Computed values

Ru 6-atom cluster on α-cristobalite SiO2(101) with 4.9 Cl per square nanometre by r2SCAN+rVV10 (remark: this method missed its lab check; reactions weren't searched for, so a lower one may exist) -> ΔE (surface-bond-breaking vs lowest-energy intact configuration) -1.61 eV
a 6-atom Pd cluster on Ag(111) by r2SCAN+rVV10 (remark: this method missed its lab check; reactions weren't searched for, so a lower one may exist) -> ΔE (surface-bond-breaking vs lowest-energy intact configuration) -0.55 eV